DFT results

According to PBE, Pb2MgMoO6 [I4/m] (-3% biaxial strain in the (001) plane, other dimensions held) has a directional harmonic mean hole mass ⟨1/mh*⟩⁻¹ of 0.448 m₀, a strain energy of 23.54 meV atom⁻¹ and a mean biaxial stress (tension positive) of -10.07 GPa. According to PBE, Al3InO6 [R3] (+0.8% (0001) biaxial strain) (remark: doubtful) has a directional harmonic mean hole mass ⟨1/mh*⟩⁻¹ of 3.617 m₀. At the WC level, MgCu2O4 [I41/a] (at 6 GPa) shows a directional harmonic mean hole mass ⟨1/mh*⟩⁻¹ of 2.776 m₀. According to PBEsol, a freestanding sheet of BiSbSeTe2 (+3% in-plane biaxial strain) has a directional harmonic mean hole mass ⟨1/mh*⟩⁻¹ of 0.553 m₀, a strain energy of 12.51 meV atom⁻¹ and an average in-plane stress (tensile positive) of 2.173 N/m. Measurements on unstrained SiC (6H, P63mc) find a hole mass of 1 m_e. At the WC level, 6H-SiC [P63mc] (-0.5% uniaxial strain along [11-20]) shows a directional harmonic mean hole mass ⟨1/mh*⟩⁻¹ of 0.626 m₀. At the PBE+D3(BJ) level, Ga3InSe3S [P3m1] (-1% (0001) biaxial strain) shows a directional harmonic mean hole mass ⟨1/mh*⟩⁻¹ of 0.272 m₀, a strain energy of 1.638 meV atom⁻¹ and a mean biaxial stress (tension positive) of -1.075 GPa. At the r2SCAN+rVV10 level, InAlO3 [R3m] (-1% biaxial strain in the (11-20) plane) (remark: doubtful) shows a directional harmonic mean hole mass ⟨1/mh*⟩⁻¹ of 1.494 m₀. At the RPBE level, SnGe3O8 [C2/m] (under uniaxial strain of -1% in the [001] direction) shows a directional harmonic mean hole mass ⟨1/mh*⟩⁻¹ of 1.374 m₀. According to GFN1-xTB (tight binding), a freestanding sheet of MoWSe4 (+2% in-plane biaxial strain) (remark: doubtful) has a directional harmonic mean hole mass ⟨1/mh*⟩⁻¹ of 0.939 m₀. According to PBE+D3, alpha-PbO2-type silica has a directional harmonic mean hole mass ⟨1/mh*⟩⁻¹ of 1.077 m₀. At the LDA level, MgCdZn4O6 [R3] shows a directional harmonic mean hole mass ⟨1/mh*⟩⁻¹ of 0.510 m₀. According to PBEsol, WTeMo2O12 [P4] (-0.75% (100) biaxial strain) (remark: doubtful) has a directional harmonic mean hole mass ⟨1/mh*⟩⁻¹ of 1.798 m₀.